Crystal	Space group	Case	Functional	Remark	Result
Al5N2As3	R3m	-	PET-OMat-S (machine-learned potential)	-	lowest optical phonon at the zone centre (negative if imaginary) 47.88 cm⁻¹
Fe₃Co₃Pt₂	P4mm, tetragonal	-	MACE-MPA-0 (machine-learned potential)	-	lowest optical phonon at the zone centre (negative if imaginary) 57.54 cm⁻¹
ScB₄N₅	I-4, tetragonal	-	PBEsol	-	lowest optical phonon at the zone centre (negative if imaginary) 294.2 cm⁻¹; mean electronic relative permittivity 6.203; long-wavelength refractive index (mean over directions) 2.491; birefringence (extraordinary less ordinary index) 0.049
AlB2-type hafnium diboride	P6/mmm, hexagonal	uniaxially strained by +3% along [0001]	PBEsol	-	lowest optical phonon at the zone centre (negative if imaginary) 430.0 cm⁻¹
MnCdAl₂	I4/mmm, tetragonal	-	HSE06	not the ground state; doubtful	lowest optical phonon at the zone centre (negative if imaginary) 101.1 cm⁻¹
Pd₅Cu₂Sb	I4/mmm, tetragonal	-	PBEsol	-	lowest optical phonon at the zone centre (negative if imaginary) 104.8 cm⁻¹
MnPt₁₀	C2/m, monoclinic	-	PET-OMat-S (machine-learned potential)	-	lowest optical phonon at the zone centre (negative if imaginary) 73.66 cm⁻¹
K₄Cu₂AsSb	Amm2, orthorhombic	-	PET-OMAD-S (machine-learned potential)	-	lowest optical phonon at the zone centre (negative if imaginary) 59.85 cm⁻¹
TaCo₄Au	F-43m, cubic	-	MACE-MPA-0 (machine-learned potential)	-	lowest optical phonon at the zone centre (negative if imaginary) 92.67 cm⁻¹
α-ThSi2-type lanthanum disilicide	-	-	PET-OMat-S (machine-learned potential)	-	lowest optical phonon at the zone centre (negative if imaginary) 107.7 cm⁻¹
In₂B₂P₃As	P3m1, trigonal	-	PBEsol	doubtful: it relaxed to a cell whose proportions differ from the given one's by over 8%	lowest optical phonon at the zone centre (negative if imaginary) -33.23 cm⁻¹
RbVCl6	C2/m	-	PET-OMat-S (machine-learned potential)	doubtful: it relaxed to a cell whose proportions differ from the given one's by over 8%	lowest optical phonon at the zone centre (negative if imaginary) 30.21 cm⁻¹
Na₂SiMoN₄	I-4, tetragonal	-	PBEsol	-	lowest optical phonon at the zone centre (negative if imaginary) 121.7 cm⁻¹; mean electronic relative permittivity 5.394; long-wavelength refractive index (mean over directions) 2.322; birefringence (extraordinary less ordinary index) 0.031
ZrSiSe	P4/nmm	-	r2SCAN	-	lowest optical phonon at the zone centre (negative if imaginary) 110.7 cm⁻¹
Li₆PSe₅Cl	F-43m, cubic	-	PBEsol	-	lowest optical phonon at the zone centre (negative if imaginary) -178.4 cm⁻¹; birefringence (extraordinary less ordinary index) 0.000
InGa₂AlSb₄	P-42m, tetragonal	-	PET-MAD-S 1.6 (machine-learned potential)	-	lowest optical phonon at the zone centre (negative if imaginary) 46.09 cm⁻¹